| crystal | symmetry | system | theory | remark | result |
|---|---|---|---|---|---|
| Mo3WP6As2 | Cm | Si atom occupying a P lattice site (site 2 of 6), 1 out of 18 | DFT (PBEsol) | - | substitution energy 0.59 eV |
| W8NbTa3 | P3m1 | Zr atom occupying a Ta lattice site (next to 3 Nb and 5 W), 1 out of 12 | DFT (r2SCAN) | - | a-axis length 4.540 angstrom; lattice parameter c 11.10 angstrom; average bond length at the dopant site (8 nearest neighbors) 2.808 angstrom; ΔV/V (per-atom volumes) 0.313 % |
| Nb2SnTe6 | C2/m | - | optB86b-vdW | doubtful: it includes the strain energy of another functional's geometry | ΔEf -0.33 eV atom⁻¹ |
| Mn2MgO8 | P-3m1 | 2D slab, 3L | HSEsol | - | EA 6.57 eV |
| PdSc6Si2(10-10) | P-62m | slab thickness = 6.3 Å | SevenNet-l3i5 (machine-learned potential) | - | surface formation energy 0.98 J m⁻² |
| La2CaTe3(10-10) | P-3m1 | slab thickness = 15.5 Å | DFT (LDA) | - | mean density of states in a window of roughly ±0.2 eV centred on EF 0.606 states/eV per atom |
| PdNbTa | P4/nmm | neutral Nb monovacancy, 24-site supercell | hybrid DFT (HSE06) | - | mean density of states in a window of roughly ±0.4 eV centred on EF 0.579 states/eV per atom |
| Ni5PdPt2 | R3m | - | DFT (r2SCAN) | - | mean density of states in a window of roughly ±0.4 eV centred on EF 0.945 states/eV per atom; spin polarisation near the Fermi level -65.66 %; highest spin magnetic moment among all atomic sites 0.959 Bohr magnetons |